First-principles data

Crystal	Space group	Functional	Result
orthorhombic PtCu2Au5	Pbam	r2SCAN	Bader volume averaged over Pt sites 17.4 Å3; Bader volume averaged over Cu sites 11.2 Å3; Bader volume averaged over Au sites 17.4 Å3
Cu3Sb	Fm-3m	r2SCAN	Bader volume averaged over Cu sites 12.7 Å3; Bader volume averaged over Sb sites 20.7 Å3
orthorhombic YIr5Si2	Immm	r2SCAN	Bader volume averaged over Y sites 14.2 Å3; Bader volume averaged over Ir sites 19.2 Å3; Bader volume averaged over Si sites 8.0 Å3
monoclinic Sr2CaRhO6	P21/c	r2SCAN	Bader volume averaged over Sr sites 16.5 Å3; Bader volume averaged over Ca sites 10.9 Å3; Bader volume averaged over Rh sites 9.5 Å3; Bader volume averaged over O sites 13.9 Å3
tetragonal NbPdAl2	P4/mmm	r2SCAN	Bader volume averaged over Nb sites 18.6 Å3; Bader volume averaged over Pd sites 21.7 Å3; Bader volume averaged over Al sites 10.7 Å3
CeYCu2Si2	P-3m1	r2SCAN	Bader volume averaged over Ce sites 21.1 Å3; Bader volume averaged over Y sites 15.3 Å3; Bader volume averaged over Cu sites 17.2 Å3; Bader volume averaged over Si sites 23.1 Å3
Re2P5	P-1	r2SCAN	Bader volume averaged over Re sites 14.9 Å3; Bader volume averaged over P sites 16.0 Å3
ScCoSn	P4/nmm	r2SCAN	Bader volume averaged over Sc sites 12.2 Å3; Bader volume averaged over Co sites 15.7 Å3; Bader volume averaged over Sn sites 29.9 Å3
orthorhombic MnThTe3	Cmcm	r2SCAN+rVV10	Bader volume averaged over Mn sites 13.9 Å3; Bader volume averaged over Th sites 23.4 Å3; Bader volume averaged over Te sites 36.5 Å3
rhombohedral Ra2NiTe3O12	R-3m	r2SCAN+U	Bader volume averaged over Ra sites 30.9 Å3; Bader volume averaged over Ni sites 8.7 Å3; Bader volume averaged over Te sites 8.5 Å3; Bader volume averaged over O sites 13.8 Å3
FePt7Cu4	C2/m	r2SCAN	Bader volume averaged over Fe sites 9.6 Å3; Bader volume averaged over Pt sites 16.7 Å3; Bader volume averaged over Cu sites 10.3 Å3
tetragonal LaIr2Si2N	I4/mmm	r2SCAN	Bader volume averaged over La sites 20.8 Å3; Bader volume averaged over Ir sites 23.0 Å3; Bader volume averaged over Si sites 6.9 Å3; Bader volume averaged over N sites 15.5 Å3
rhombohedral ordered Rb0.5Na0.5CaCl3	R3	r2SCAN+rVV10	Bader volume averaged over Rb sites 28.8 Å3; Bader volume averaged over Na sites 10.1 Å3; Bader volume averaged over Ca sites 13.0 Å3; Bader volume averaged over Cl sites 35.8 Å3
monoclinic Ca3Ag4Al2	C2/m	r2SCAN	Bader volume averaged over Ca sites 14.8 Å3; Bader volume averaged over Ag sites 31.5 Å3; Bader volume averaged over Al sites 18.4 Å3
trigonal ordered Rb0.5Na0.5AgSe	P-3m1	r2SCAN+rVV10	Bader volume averaged over Rb sites 27.4 Å3; Bader volume averaged over Na sites 8.9 Å3; Bader volume averaged over Ag sites 23.8 Å3; Bader volume averaged over Se sites 32.5 Å3
TiPd2CuAu	P21/m	r2SCAN	Bader volume averaged over Ti sites 9.7 Å3; Bader volume averaged over Pd sites 16.3 Å3; Bader volume averaged over Cu sites 12.5 Å3; Bader volume averaged over Au sites 19.3 Å3
tetragonal Sc5AgAu4	P4/mmm	r2SCAN	Bader volume averaged over Sc sites 11.2 Å3; Bader volume averaged over Ag sites 26.8 Å3; Bader volume averaged over Au sites 28.0 Å3
triclinic RbTiI3	P1	r2SCAN+U+rVV10	Bader volume averaged over Rb sites 31.7 Å3; Bader volume averaged over Ti sites 13.5 Å3; Bader volume averaged over I sites 49.8 Å3
tetragonal Ba2AgCuSe2F2	P-4m2	r2SCAN	Bader volume averaged over Ag sites 19.5 Å3; Bader volume averaged over Ba sites 24.4 Å3; Bader volume averaged over Cu sites 15.3 Å3; Bader volume averaged over Se sites 29.5 Å3; Bader volume averaged over F sites 14.8 Å3
tetragonal LaMgAuSi2	I-4m2	r2SCAN	Bader volume averaged over La sites 22.2 Å3; Bader volume averaged over Mg sites 5.9 Å3; Bader volume averaged over Au sites 26.4 Å3; Bader volume averaged over Si sites 22.6 Å3
Sc3Pd4Ge4	Immm	r2SCAN	Bader volume averaged over Sc sites 11.6 Å3; Bader volume averaged over Pd sites 19.2 Å3; Bader volume averaged over Ge sites 19.2 Å3
tetragonal Ca2RhSn8	P4/mmm	r2SCAN	Bader volume averaged over Ca sites 14.3 Å3; Bader volume averaged over Rh sites 20.8 Å3; Bader volume averaged over Sn sites 28.4 Å3
YPt7Ge2	I4/mmm	r2SCAN	Bader volume averaged over Y sites 12.2 Å3; Bader volume averaged over Pt sites 19.2 Å3; Bader volume averaged over Ge sites 10.9 Å3
MnRh4Al3	I4/mmm	r2SCAN	Bader volume averaged over Mn sites 9.9 Å3; Bader volume averaged over Rh sites 20.3 Å3; Bader volume averaged over Al sites 5.3 Å3